{"formula": "(0001) surface of β-Si3N4 bearing 6.0 NH2 and 6.0 NH per square nanometer", "case": "band of the N-H stretch of hydrogen-bonded NH bonded to two Si (the lower in wavenumber of 2 such; one mode per cell) at the reacting site after the step N-H* + SiH2I2 → N-SiH2I* + HI, A_cell = 1.5 nm²", "xc": "r2SCAN+rVV10", "remark": "such values missed their lab check in r2SCAN+rVV10; the product may have lower forms", "harmonic wavenumber [cm-1]": 3223, "harmonic wavenumber with D in place of H [cm-1]": 2357}
{"formula": "bare Si(100), with buckled dimers (p(2×2))", "case": "band of the Hf-Cl stretch of Cl bonded to Hf (the higher in wavenumber of 2 such; one mode per cell) at the reacting site after the step HfCl4 → HfCl3* + Cl*, 1.2 nm² cell", "xc": "r2SCAN+rVV10", "remark": "the product may have lower forms", "harmonic wavenumber [cm-1]": 392}